First-principles data

Crystal & Symmetry & Case & Theory & Remark & Result \\
\hline
ZrPtS3Se & P3m1 & Sb substituting for S (site 3 of 3), 1 in 12 & MACE-MPA-0+D3(BJ) (machine-learned potential) & - & substitution energy E_sub 2.1 eV \\
TaW3S8 & Imm2 & neutral missing tungsten atom (v_W) (site 2 of 2), pure-element reservoirs, 24-atom supercell & DFT (r2SCAN) & doubtful: it includes the strain energy of another functional's geometry & E_form 5.2 eV \\
ordered CdSe0.25Te0.75 & Pm & neutral cadmium on the tellurium site (Cd_Te) (site 3 of 6), pure-element reservoirs, 32-atom supercell & hybrid DFT (HSE06) & doubtful: it includes the strain energy of another functional's geometry & E_form 3.5 eV \\
IrNi5(10-10) slab & P-62m & slab thickness = 11.3 Å & hybrid DFT (HSE06) & doubtful & vacuum work function 4.0 eV \\
Ga6P3As2Sb & Pmm2 & neutral Sb-on-P antisite (site 2 of 3), 24-atom cell, from the pure elements & DFT (r2SCAN) & - & E_form 0.8 eV \\
Ti2CoCu(110) slab & Fm-3m & slab thickness = 6.3 Å & vdW-DF3-opt2 & - & calculated band gap 0.0 eV \\
Sc5HfZn6 & Cmmm & - & WC & - & DOS within ~0.4 eV of EF 0.852 states/eV per atom \\
Sn2PtS4Se2 & - & neutral missing tin atom (v_Sn) (next to 3 S and 3 Se) in a sheet, calculated in a cell of 27 atoms & r2SCAN+SOC & doubtful & ionization potential (IP) 6.2 eV \\
wurtz-stannite copper cadmium tin sulfide & - & mercury atom occupying a cadmium lattice site (Hg_Cd), site fraction 1/4 & r2SCAN+SOC & doubtful: it includes the strain energy of another functional's geometry & substitution energy E_sub 1.1 eV \\
Y3CTe & Cmcm & Ti substituting for Y (14-fold site), 1 in 18 & v2-sregTM & - & DOS within ~0.4 eV of EF 0.723 states/eV per atom \\
rock-salt zirconium nitride & - & - & DFT (PBEsol) & - & DOS within ~0.2 eV of EF 0.324 states/eV per atom; mean magnitude of the group velocity on the Fermi surface 10.40 10⁵ m/s \\
ScZnIn(10-10) slab & P-62m & slab thickness = 6.6 Å & r2SCAN+SOC & doubtful: it includes the strain energy of another functional's geometry & surface energy γ 1.3 J m-2 \\
Pd4Bi4Te3Se & R3 & - & PET-MAD-S 1.6 (machine-learned potential) & - & incompressibility 74 GPa \\
Ca2Ta2NiPd11 & I4/mmm & - & MACE-MPA-0 (machine-learned potential) & - & cell volume per atom 16 A^3/atom \\
V2WMoSi8 & P2/m & - & r2SCAN+SOC & - & DOS within ~0.4 eV of EF 0.309 states/eV per atom \\
Sc3C2Sb & P6_3/mmc & - & DFT (r2SCAN) & - & DOS within ~0.4 eV of EF 0.535 states/eV per atom \\
Sc3Pd7(100) slab & C2/m & slab thickness = 7.0 Å & DFT (PBEsol) & doubtful & DOS within ~0.2 eV of EF 0.535 states/eV per atom \\
BaAg5Zn2 & Immm & - & DFT (PBEsol) & - & Debye temperature ΘD from the average sound velocity 180.9 K \\
Ag3Cu(100) slab & P4/nmm & slab thickness = 7.1 Å & MACE-MPA-0 (machine-learned potential) & - & surface energy γ 0.9 J m-2 \\
trivanadium heptoxide & Pmmn & - & HLE16 & - & calculated largest energy gap near the Fermi level 1.222 eV; calculated ε(lowest unoccupied) − ε(highest occupied) 0.300 eV \\
Li4RuH6 & R-3c & neutral Li vacancy (6-fold site), 44-atom cell & PBEsol+DMFT & - & largest persistent d-electron local moment in the paramagnet 0.406 μB; largest instantaneous d-electron local moment 1.290 μB \\
Sr2IrPt3Al4 & C222 & - & DFT (r2SCAN) & - & DOS within ~0.4 eV of EF 0.428 states/eV per atom \\
Ti4NiZn(110) slab & P4/mmm & slab thickness = 4.2 Å & DFT (r2SCAN) & - & average nearest-neighbor distance 2.505 Å; film thickness measured between the outermost atomic centers 3.170 Å; separation of the closest pair of atoms 2.343 Å \\
WCoNi2 & I4/mmm & - & EAM (force field) & - & C11 189.2 GPa; C12 290.6 GPa; C13 176.0 GPa; C33 222.0 GPa; C44 99.83 GPa \\